Calculations on InGaAlAs$_3$ (space group No. 8) with GFN1-xTB (tight binding) yield a compression modulus of 60 GPa.
With DFT-PBEsol, we obtain for ordered AlAs$_{0.25}$Sb$_{0.75}$ (space group No. 121) a theoretical bandgap of 0.98 eV.
Calculations on BiSbSe$_2$Te (space group No. 11) (under 3 GPa pressure) with optB88-vdW yield an atomic volume of 29.3 Å^3/atom.
Calculations on Pt$_2$AuZn$_3$ (space group No. 123) (under 4.5 GPa pressure) with OFR2 yield a D(E) averaged from about 0.2 eV below to about 0.2 eV above E$_F$ of 0.258 states/eV per atom.
With HISS+SOC, we obtain for Y$_3$Si$_2$N$_3$O$_4$ (space group No. 119) a theoretical lowest direct bandgap of 4.275 eV.
Calculations on Ga$_4$PN$_3$ (space group No. 8) with DFT-PBEsol yield a compression modulus of 142 GPa.
Calculations on ordered Mg$_{0.6}$Zn$_{0.4}$O (space group No. 71) (under 2 GPa pressure) with DFT-PBEsol yield an atomic volume of 9.4 Å^3/atom.
Calculations on MgCd$_3$Hg$_2$Se$_2$Te$_4$ (space group No. 1) with DFT-PBEsol (remark: doubtful: it relaxed to a cell whose proportions differ from the given one's by over 8%) yield an enthalpy of formation of -0.43 eV/atom.
With HISS, we obtain for ZrFe4Au (space group F-43m) (-1% biaxial strain in the (001) plane) an atomic volume of 14.8 Å^3/atom.
Calculations on BaZrN$_2$O$_8$ (space group No. 164) with DFT-r2SCAN yield a lowest ω$_{opt}$(Γ) (< 0 if imaginary) of -152.6 cm⁻¹.
With DFT-HSE06, we obtain for Ag$_2$AuAsSe$_4$ (space group No. 82) (remark: doubtful) a theoretical bandgap of 0.21 eV.
With DFT-r2SCAN, we obtain for Sc$_7$Ti (space group No. 187) a D(E) averaged from about 0.4 eV below to about 0.4 eV above E$_F$ of 1.620 states/eV per atom, an arithmetic mean of the Voigt and Reuss shear moduli of 30.40 GPa, a VRH Young's modulus of 78.04 GPa, a maximum phonon frequency at Γ (simulation cell) of 245.3 cm⁻¹, a ΔE$_{mix}$ vs. P63/mmc Ti and P63/mmc Sc of 46.41 meV per atom and an isotropic Poisson ratio (VRH) of 0.283.